DFT results

reaction CoH* + H* → Co* + H₂* on Si-terminated CoSi₂(111) by optB88-vdW//rev-vdW-DF2 (remark: this method puts whole depositions too far uphill) => reaction energy (each species adsorbed separately) 0.38 eV
second transition state in the aqueous cleavage of the B-O bond of B(OH)2-OSi(OH)3 (a cluster model of borosilicate glass) by HCl, 3 further explicit waters, etchant at 1 mol/L, its parts already together, associative path; at this point: H transfer by ωB97M-V/SMD//B3LYP-D4 => B-O Wiberg bond order (bond to the leaving group) 0.64, intrinsic atomic orbital charge on the central B 0.75 e, intrinsic atomic orbital charge on the leaving O -0.79 e
amorphous In-Ga oxide (In:Ga = 1:1), O atom (bonded to 1 In and 3 Ga; to 1 In and 2 Ga without the defect; 2.91 Å from the defect) at interstitial H (charge -1; as a hydroxyl; nearest metals Ga at 2.5 Å, Ga at 2.5 Å, Ga at 2.5 Å, In at 2.5 Å and Ga at 3.1 Å) by LAK on r2SCAN geometries (remark: such values missed their lab check; a learned potential made the glass; metals trap two of the electrons, and in HSE06 such forms are almost never as stable as charge +1; includes a lasting rearrangement of the glass) => quadrupole coupling C_Q of ¹⁷O -1.90 MHz
amorphous oxide of In and Ga in the atomic ratio 3:1, O atom (bonded to 4 In; 2.96 Å from the defect) at an O vacancy holding one H (charge +1; as H on metal; the missing O was bonded to 3 In; nearest metals In at 2.0 Å, In at 2.1 Å, In at 2.2 Å, In at 3.7 Å and In at 3.7 Å) by LAK on r2SCAN geometries (remark: such values missed their lab check; a learned potential made the glass) => quadrupole coupling C_Q of ¹⁷O 3.02 MHz
SrNiGe in Pnma, r2SCAN structure, axes b < a < c by r2SCAN => mean Fermi velocity 3.26 ×10⁵ m/s
single Co atom on free-standing pristine h-BN monolayer by HSE06+rVV10 on r2SCAN+rVV10 geometries (remark: not checked against measurements; assumes that the spin changes freely) => barrier to pass through the sheet from where it lands 6.22 eV
As on Ga's site near the interface of Al2O3 on As-terminated In0.5Ga0.5As(001), 2.2 Å into the In0.5Ga0.5As from interface 2, the lower As-terminated (001) face of In0.5Ga0.5As against Al2O3, at a site bonded to 4 As by TASK (remark: one site in one model; includes a wider rearrangement of the stack; the same calculation in HSE06 missed its lab check) => transition level above valence band of In0.5Ga0.5As (+2/+1) 0.06 eV
gaseous BeS⁺, doublet, cation of: beryllium monosulfide by ωB97X-D3(BJ) => Hirshfeld charge on the Be atom 0.89 e, Hirshfeld charge on the S atom 0.11 e, Hirshfeld spin population on the Be atom 0.11, Hirshfeld spin population on the S atom 0.89
isolated Ar⁰–Cr⁰ atom pair, lowest electronic state found by scalar-relativistic r2SCAN => highest occupied orbital energy (1.1 Å apart) -4.68 eV, highest occupied orbital energy (1.2 Å apart) -4.53 eV, highest occupied orbital energy (1.3 Å apart) -4.17 eV, highest occupied orbital energy (1.4 Å apart) -3.84 eV, highest occupied orbital energy (1.5 Å apart) -3.60 eV, highest occupied orbital energy (1.6 Å apart) -3.46 eV
bare Mo(110), surface Mo atom (bonded to 10 Mo, and to Cl of the adsorbate; level with the adsorbate-free surface's top heavy atom; one of 3 alike) beside adsorbed atomic Cl, coverage 0.89 per nm² by r2SCAN+rVV10 => shortest bond length Mo-Mo 2.66 Å, longest bond length Mo-Mo 3.15 Å, bond length Mo-Cl (to the adsorbate) 2.57 Å
amorphous SiBCN with 8% H (modelled as Si28B24N54C8H10), reaction B-N + H2 → B-H + H-N of one molecule with one B-N bond, lowest found in a search over such bonds by PBE0-D3(BJ) on r2SCAN+rVV10 geometries (remark: barely checked against measurements; the glass is a bond-switching model; this glass's gap and easiest reactions may be those of defects; probably about 0.2 eV too low, to judge by coupled cluster on molecules) => transition-state energy (relative to the free gas and the empty glass) 0.63 eV
amorphous Si3N4 with 4.3 NH2 and 4.3 NH per nm², reaction N-H* + HfCl4 → N-HfCl3* + HCl at a full inhibitor layer of butylamine (bound by BuNH2 → C4H11N*; 1.7 per nm²), 1.16 nm² cell, gas at 10 Pa by transition-state theory on r2SCAN+rVV10 (remark: not checked against measurements; its edge-sharing tetrahedra may be unusually reactive; no saddle was found; one patch of a glass that a learned potential made; the products lie above the transition state; the slab has a lower form; with estimated vibrations) => log10 of the reaction probability per collision (250 °C) 0.0
aqueous-phase ligand exchange [Pt(H₂O)₄]²⁺ + C₃H₃N₂⁻ → [Pt(C₃H₄N₂)(OH)(H₂O)₂]⁺ + H₂O, ligand, in any protonation state: pyrazole by ωB97M-V/C-PCM//B3LYP-D4 with no outer waters (remark: the same calculation in ωB97M-V/SMD missed its lab check) => log10 of the binding constant at 25 °C 40.7
hydroxylated α-cristobalite SiO₂(101) (single silanols, 4.9 OH/nm²), C atom (in C6H16NSi; bonded to 3 H and Si; one of 2 alike) of the adsorbed product of the step O-H* + SiMe3(NEt2) → O-SiMe2(NEt2)* + CH4, coverage 0.61 per nm² by r2SCAN+rVV10 (remark: the product may have lower forms) => bond length C-H 1.09 Å, bond length C-Si 1.86 Å, height above the adsorbate-free surface's top heavy atom 2.7 Å
W/o-Hf₀.₅Zr₀.₅O₂/W stack in short circuit ((001)-oriented Pca2_1 film, (110)-oriented metal), 8 cation planes thick, ordered alloy, bcc W strained to fit the film, abrupt single-domain model, polarization counted from cubic fluorite, with 1/2 O added and 1/2 H added for each outermost cation at its top interface, polarized away from the top interface by TASK on r2SCAN+rVV10 geometries (remark: not checked against measurements) => out-of-plane electric field in the film (negative if it opposes the polarization) 1.1 MV/cm
reaction Rh(CH2CHCHCH2)(Cp)* + O* → Rh(CH2CHCHCH2)* + cyclo[CH(O)CHCHCHCH]* on Rh(111) by RPBE//rev-vdW-DF2 (remark: a lower path, on which other bonds change too, may exist; only an estimate, as no saddle converged) => activation barrier from the separately adsorbed reactants 1.60 eV
wurtzite GaN with Be on 12.5% of the cation sites and Hf on 12.5% of the cation sites, stress-free, one quasi-random Ga36Be6Hf6N48 cell, single domain by HSE06 (remark: not checked against measurements) => elastic constant C11 324 GPa, elastic constant C12 134 GPa, elastic constant C13 119 GPa, elastic constant C33 290 GPa, elastic constant C44 92 GPa
gas-phase dissociation SnMe3(NHMe) → SnMe2(NHMe) + CH3 by PBE0-D3(BJ)//ωB97X-D3(BJ) (remark: not checked against measurements) => bond dissociation energy at 0 K 2.72 eV
amorphous indium gallium zinc oxide with an atomic ratio of In:Ga:Zn = 2:1:3, Zn atom (with a share of the trapped electrons; neighbours O at 1.94, 2.03 and 2.05 Å; nearest metal In at 2.80 Å; 1.71 Å from the defect) at an O vacancy (charge 0; the missing O was bonded to 1 In, 1 Ga and 2 Zn; nearest metals Zn at 1.7 Å, In at 1.7 Å, Ga at 2.0 Å, Zn at 2.4 Å and Zn at 3.5 Å) by HSE06 ΔSCF on r2SCAN geometries (remark: not checked against measurements; a learned potential made the glass; it may ionize in a larger cell; includes a lasting rearrangement of the glass) => core-level Zn 2p binding-energy shift (relative to its element's mean in the defect-free film) 0.08 eV
gas-phase electron-impact dissociative ionization e + GaH(OH)₂ → GaH(OH)⁺ + OH + 2e by B2GP-PLYP-D3(BJ)//ωB97X-D3(BJ) (remark: not checked against measurements) => thermochemical threshold energy at 0 K 11.72 eV
breaking of the Ge-H bond by aqueous OH⁻ in germanium modeled as the cluster Ge(GeH₃)(OH)₂-H, 3 further explicit waters, etchant at 1 mol/L, associative path by ωB97M-V/SMD//B3LYP-D4 (remark: this method missed its lab check; the change with temperature is unreliable; ωB97M-V's barriers for Ge and SiGe are far above those from measured etch rates) => Gibbs energy barrier at 80 °C (largest rise from the reactants or any minimum reached first) 106.1 kJ/mol, log10 of the Eyring rate per bond in s⁻¹ (80 °C, 1 mol/L of etchant) -2.8
diantimony tritelluride (Sb₂Te₃) in #166, cleavage along the (0001) plane, tetradymite structure, cut between atomic planes 2.98 Å apart, with Te outermost on both sides by r2SCAN+rVV10 => traction (at a rigid opening of 0.15 Å) 0.50 GPa, traction (at a rigid opening of 0.3 Å) 0.82 GPa, traction (at a rigid opening of 0.45 Å) 1.07 GPa, traction (at a rigid opening of 0.6 Å) 1.20 GPa, traction (at a rigid opening of 0.8 Å) 1.28 GPa, traction (at a rigid opening of 0.96 Å) 1.31 GPa
surface-bound Al(CH₃)F₂ on aluminum-terminated Al₃Ti(110) by rev-vdW-DF2 (remark: this method missed its lab check on binding energies) => harmonic free energy of adsorption at 10 Pa (200 °C) -0.54 eV, harmonic free energy of adsorption at 10 Pa (300 °C) -0.28 eV, harmonic free energy of adsorption at 10 Pa (400 °C) -0.02 eV
ruthenium monoaluminide (RuAl) in #221, vacancy-mediated Fe diffusion, on Al's site, paired with a vacancy of Al by r2SCAN (remark: not checked against measurements; the vacancy wasn't relaxed in its final electronic state) => solute-vacancy binding energy (positive if they attract) 0.05 eV
glassy InGaZnO₄, In atom (bonded to 5 O; 3.60 Å from the defect) at an O vacancy holding two H (charge +2; as one H on metal and a hydroxyl; the missing O was bonded to 1 In and 2 Ga; nearest metals Ga at 1.9 Å, Ga at 2.1 Å, In at 2.3 Å, Zn at 2.9 Å and Zn at 3.1 Å) by r2SCAN (remark: not checked against measurements; a learned potential made the glass; includes a lasting rearrangement of the glass; without the cell's charged background, about 0.2 eV higher per unit of positive charge; with the core hole its sign may differ) => initial-state In 1s binding-energy shift (relative to its element's mean in the defect-free film) 0.26 eV, initial-state In 1s binding-energy shift (relative to the same atom without the defect) -0.25 eV
amorphous oxide of In and Zn in the atomic ratio 5:1, In atom (bonded to 4 O; 3.02 Å from the defect) at an O vacancy (charge +2; the missing O was bonded to 3 In and 1 Zn; nearest metals Zn at 2.5 Å, In at 2.6 Å, In at 2.7 Å, In at 2.7 Å and In at 3.0 Å) by LAK on r2SCAN geometries (remark: such values missed their lab check, which had only other elements; a learned potential made the glass) => quadrupole coupling C_Q of ¹¹⁵In 286 MHz
gas-phase reaction GaMe2(OiPr) → GaMe2(OH) + propene by ωB97M(2)//PBE0-D3(BJ) (remark: not checked against measurements) => activation enthalpy at 298 K (one step) 260.2 kJ/mol
clean Ir(111), C atom (in C2H6N; bonded to 3 H and N; one of 2 alike) of the adsorbed product of the step Hf(NMe2)4 → Hf(NMe2)3* + NMe2*, coverage 0.98 per nm² by PBEsol ΔSCF on r2SCAN+rVV10 geometries (remark: its lab check passed, but had no case like this; the product may have lower forms) => core-level C 1s binding energy (from the Fermi level, calibrated to one measured line) 285.06 eV
the product complex of the gas-phase ligand exchange MoOF4 + AlH3 → MoH(O)F3 + AlH2F, singlet by ωB97X-V => total Hirshfeld charge on the first reactant's atoms -0.31 e
intermediate for In-As bond breaking in wet etching of InAs by aqueous OH⁻ (cluster model InCl₂(H₂O)-AsH₂), 3 further explicit waters, etchant at 1 mol/L, hydrolysis; at this point: with the bond whole and no new group other than water on the metal by B3LYP-D4/C-PCM => In-As distance (bond to the leaving group) 2.862 Å
trimolybdenum silicide (Mo₃Si) in #223, H in an interstitial position, most stable site, H taken from H2 gas by PBEsol on rescaled r2SCAN geometries (remark: not checked against measurements) => solution energy (without zero-point energy) 0.86 eV, solution energy (with zero-point energy from r2SCAN) 1.00 eV
amorphous indium gallium zinc oxide with an atomic ratio of In:Ga:Zn = 3:2:1, O atom (bonded to 2 In, 1 Ga and 1 Zn at 1.86 to 2.23 Å), defect-free, quenched sample 1 by LAK on r2SCAN geometries (remark: such values missed their lab check; a learned potential made the glass) => quadrupole coupling C_Q of ¹⁷O -1.39 MHz